We ran RPBE against the same mixture on YTi6Rh3 [Cmcm] (compare: mixture) and found that its energy in RPBE above the mixture of its competing phases is 19 meV per atom.
We ran RPBE against the same mixture on CaBeO₂ [I4̄2d] (compare: mixture) and found that its energy in RPBE above the mixture of its competing phases is 176 meV per atom.
We ran RPBE against the same mixture on BaLa₂MgO₅ [I4/mcm] (compare: mixture) and found that its energy in RPBE above the mixture of its competing phases is 51 meV per atom.
We ran RPBE against the same mixture on B82 Ni₂In (compare: mixture) and found that its energy in RPBE above the mixture of its competing phases is 112 meV per atom.
When dinickel silicide [Pnma] (compare: mixture) is calculated with RPBE against the same mixture, the energy in RPBE above the mixture of its competing phases is -40 meV per atom.